DFT results

Formula; Case; Theory; Remark; Log10 of the zero-point-corrected forward rate per second (at 125 °C); Log10 of the zero-point-corrected forward rate per second (at 400 °C); Log10 of the zero-point-corrected reverse rate per second (at 125 °C); Log10 of the zero-point-corrected reverse rate per second (at 400 °C)
O dangling bond on an O with a single Si neighbor near the interface of amorphous SiO2 on single-layer MoS2; 1.1 Å into the amorphous SiO2 from interface 2, total charge 0, reaction: O-H + H′2 → O-H′ + HH′; r2SCAN+rVV10 + transition-state theory with a kT/h prefactor; "one path at one site in one model; the same calculation in HSE06 missed its lab check"; -24.2; -8.8; -24.3; -8.9